First-principles data

We ran B2GP-PLYP-D3(BJ)//ωB97X-D3(BJ) on the gas-phase dissociative electron attachment e⁻ + GaMe(NH2)2 → GaMe(NH2)⁻ + NH2 (remark: not checked against measurements) and found that its thermochemical threshold Eth(0 K) is 2.76 eV.
We ran rev-vdW-DF2 on the decomposition of surface-bound CCHCHCHCC to surface-bound CHCHCHC and C2 on aluminum-terminated Al₃Ti(110) (remark: not checked against measurements) and found that its reaction energy for separately adsorbed reactants and products is -0.04 eV.
When a Ga atom (bonded to 4 O; 3.42 Å from the defect) at interstitial H (charge +1; as a hydroxyl; nearest metals In at 2.5 Å, Zn at 2.5 Å, Zn at 2.7 Å, Zn at 2.7 Å and In at 2.7 Å) in melt-quenched amorphous InGaZnO₄ (quench rate 270 K/ps) is calculated with r2SCAN (remark: not checked against measurements; a learned potential made the glass; without the cell's charged background, about 0.2 eV higher per unit of positive charge; with the core hole its sign may differ), the initial-state gallium 1s core-electron binding energy minus its mean value in the film without defects is -0.14 eV and the initial-state ΔBE(Ga 1s) vs. the same atom without the defect is 0.08 eV.
When the aqueous equilibrium [Au(H2O)2]⁺ + C3H2O4²⁻ ⇌ [Au(C3H3O4)(OH)]⁻ + H2O (ligand, in any protonation state: malonate) is calculated with ωB97M-V/SMD//B3LYP-D4 with 12 explicit outer waters (remark: this method missed its lab check; the method's mean absolute error on like measurements is 1.8 log units), the log10 of the stability constant at 25 °C is 1.2 and the standard free energy of reaction (ΔG°_r, 25 °C) is -6.8 kJ/mol.
We ran HISS on an O dangling bond (backed by one Si) with added H near the interface of SiO2 on Si(001) (depth in a-SiO₂ = 4.0 Å, relative to interface 1) (remark: one site in one model; a lower structure may be missing; the same calculation in HSE06 missed its lab check) and found that its binding energy referenced to a single H atom in vacuum (p-type limit with EF at the Si VBM, positive for exothermic binding) is 4.93 eV, its E_bind (isolated H atom reference, EF = EV + Eg/2 of Si, > 0 if bound) is 4.23 eV and its binding energy referenced to a single H atom in vacuum (n-type limit with EF at the Si CBM, positive for exothermic binding) is 3.53 eV.
When a Ti_Si center in beta-silicon nitride is calculated with r2SCAN with HSE06 band edges (remark: such peaks were too low in GaN; this method missed its lab check on levels), the emission maximum assuming radiative hole capture by a center of charge -1 is 3.15 eV.
When gaseous Ir(MeCp)2⁺ (singlet, cation of: bis(methylcyclopentadienyl)iridium) is calculated with ωB97X-D3(BJ), the Hirshfeld charge on Ir is 0.26 e and the Hirshfeld charge on each methylcyclopentadienyl ligand is 0.37 e.
When the reaction acac* → CH3C(O)CHC(CH2)O* + H* on Si-terminated NiSi2(111) (acac: acetylacetonate) is calculated with harmonic transition-state theory on optB88-vdW//rev-vdW-DF2 (remark: the same calculation in rev-vdW-DF2 missed its lab check on barriers), the log10 kf(200 °C) in s⁻¹ is 7.4, the log10 kf(300 °C) in s⁻¹ is 8.2, the log10 kf(400 °C) in s⁻¹ is 8.7 and the log10 of the reverse rate coefficient in s⁻¹ per surface site at 300 °C, for unit coverages of the reacting species is 7.8.
We ran r2SCAN-D4/SMD//B3LYP-D4 with 12 explicit outer waters on the substitution step from [Si(C₂H₃O₂)(OH)₄]⁻ to [Si(C₂H₃O₂)₂(OH)₃]⁻ in water (C₂H₄O₂ consumed, H₂O released) (ligand, in any protonation state: acetate) (remark: not checked against measurements, and ωB97M-V/SMD's mean absolute error on binding constants is 1.8 log units) and found that its decimal logarithm of the equilibrium constant K at 25 °C is 1.3.
We ran binary-encounter-Bethe (BEB) theory on Hartree-Fock orbitals with an ωB97M-V threshold on gaseous HfF3(NMe2) (name: (dimethylamido)trifluorohafnium) (remark: not checked against measurements; Hartree-Fock's electronic state may differ from DFT's) and found that its 70 eV total electron ionisation (EI) cross-section is 12.7 Å², its 100 eV total electron ionisation (EI) cross-section is 13.1 Å², its 200 eV total electron ionisation (EI) cross-section is 11.3 Å², its 500 eV total electron ionisation (EI) cross-section is 7.15 Å² and its 1000 eV total electron ionisation (EI) cross-section is 4.46 Å².
We ran r2SCAN-D4/SMD//B3LYP-D4 on oxidative attack of HO₂⁻ on the Ge–H bond of the germanium model cluster GeH(GeH₃)₂-H in water (no further explicit waters, etchant at 1 mol/L, one-step oxidation) (remark: this method missed its lab check; B3LYP-D4 and ωB97M-V disagree, so the saddle may be misplaced; with so few waters the separated reactants lie too high, so the etchant seems too reactive; ωB97M-V's barriers for Ge and SiGe are far above those from measured etch rates) and found that its overall free-energy barrier ΔG‡ (25 °C, largest climb from the reactants or any earlier minimum) is 52.4 kJ/mol and its common logarithm of the transition-state theory (TST) rate per bond per second in 1 molar etchant at 25 °C is 3.6.
When wurtzite-type AlN with calcium substituted on 25% and hafnium on 25% of the cation sites (stress-free, single Al₂₄Ca₁₂Hf₁₂N₄₈ special quasirandom structure, collective polarization reversal through the hexagonal-BN-like intermediate) is calculated with r2SCAN+rVV10 (remark: not checked against measurements), the switching barrier Eb is 103.3 meV per formula unit, the energy of the switched state relative to the initial state, with the dopant sites unchanged is -9.3 meV per formula unit and the Ps = ΔP/2 along the c axis is 94.7 μC/cm².
When the reaction [C6H5N]H* + Hf(NMe2)4 → [C6H5N]Hf(NMe2)3* + HNMe2 (Hf(NMe2)4 = tetrakis(dimethylamido)hafnium) at a full inhibitor layer of aniline (bound by aniline + OH* → C6H6N* + H2O; 3.9 per nm²), less one molecule per cell, on a-Ta₂O₅ (4.7 OH/nm²) (1.27 nm² slab cell, gas phase at 10 Pa) is calculated with transition-state theory on rev-vdW-DF2//r2SCAN+rVV10 (remark: not checked against measurements; from a constrained structure, not a true saddle; one patch of a glass that a learned potential made; the slab has a lower form; the true top may be higher; with estimated vibrations), the lg(r_net / s⁻¹) per site, competing pathways excluded, T = 150 °C is -10.3, the lg(r_net / s⁻¹) per site, competing pathways excluded, T = 250 °C is -9.6 and the lg(r_net / s⁻¹) per site, competing pathways excluded, T = 350 °C is -9.1.
We ran r2SCAN on self-trapped holes (a peroxide at charge +2) in amorphous In-Zn oxide (In:Zn = 1:1) (on atoms within a few Å of an O site at the top of the valence band, originally bonded to Zn at 1.95 Å, Zn at 1.97 Å, Zn at 2.16 Å, In at 2.17 Å) (remark: a learned potential made the glass; not checked against measurements, and a related check on crystals missed; one site in one model) and found that its (2+/0) transition level below the conduction band is 0.80 eV and its (2+/0) transition level above the valence band is 0.04 eV.
We ran r2SCAN+rVV10 on the reaction Si-N + NH3 → Si-NH2 + H-N of one molecule with one Si-N bond in non-crystalline SiCN hydrogenated to 39 at.% H (cell formula Si₃₆N₂₂C₂₈H₅₄) (at one 1.79 Å bond picked for a low product, with the attacked Si bonded to 4 N, and the leaving N to 3 Si at angles of 112° and 127° to the bond, at the transition state) (remark: the glass is a bond-switching model) and found that its net Bader charge of the silicon atom under attack is 3.09 e, its Bader charge on the leaving N atom is -2.17 e, its atoms-in-molecules (AIM) net charge of the molecule's nitrogen is -1.49 e and its Bader effective charge of the H atom that undergoes transfer is 0.49 e.
When cyclo[C(CHC)CHCHCHCH](ads) → CHCHCHCHCCHC(ads) on Ru(101̄1) is calculated with r2SCAN+rVV10//rev-vdW-DF2 (remark: the same calculation in rev-vdW-DF2 missed its lab check), the intrinsic activation energy of the surface step, from the adsorbed reactant is 0.84 eV.